MnFeOF4 in C2/c
functional: r2SCAN+U
magnetic moment: 0.14 μB/atom

B2 MnRh
functional: r2SCAN+rVV10
magnetic moment: 2.08 μB/atom

LiFeF4 in I41md
functional: a study of an altermagnet's splitting in HSE06 (with r2SCAN+U's k-mesh correction)
mean altermagnetic splitting in HSE06: 0.064 eV

wurtzite-derived Zn<sub>3</sub>WN<sub>4</sub>
functional: PBE
magnetic moment: 0.00 μB/atom

FeCoP in P4/nmm
functional: PBE
calculated band gap: 0.00 eV

K2CoTiO4 in I-4
functional: r2SCAN+U
volume: 15.8 Å³/atom

Ti<sub>3</sub>BiN in Cmcm, No. 63
functional: r²SCAN
formation energy: -0.92 eV/atom

Li<sub>2</sub>BO<sub>2</sub>F in Pmc2<sub>1</sub>, No. 26
functional: r²SCAN
magnetic moment: 0.00 μB/atom

Pb<sub>2</sub>HfF<sub>8</sub> in Pnma, No. 62
functional: r²SCAN
calculated least direct gap: 6.09 eV
calculated band gap with spin-orbit coupling: 5.40 eV

KInZrS4 in P21/m
functional: PBE
density: 3.22 g/cm³
energy above competing phases: 8 meV/atom
cohesive energy: 4.30 eV/atom

Na<sub>2</sub>SrCdAs<sub>2</sub> in Pmc2<sub>1</sub>, No. 26
functional: r2SCAN+rVV10
density: 4.45 g/cm³
energy above competing phases: -40 meV/atom
cohesive energy: 2.77 eV/atom

SrBiO3 in I4/m
functional: HSE06
calculated least direct gap: 2.01 eV

MnPdCl<sub>6</sub> in R-3, No. 148
functional: PBE+U
formation energy: -0.92 eV/atom

CuBrCl<sub>5</sub> in P-1, No. 2
functional: r2SCAN+rVV10
magnetic moment: 0.00 μB/atom

LiSnS<sub>2</sub> in R-3m, No. 166
functional: PBE
shear modulus: 28 GPa
Young's modulus: 71 GPa

KFe<sub>2</sub>N<sub>2</sub> in I4/mmm, No. 139
functional: PBE
largest atomic moment: 0.30 μB
magnetisation: 0.00 T
size of the spin polarisation at Fermi level: 0.0 %
lead of parallel spins over the best other order: 0.0 meV per magnetic atom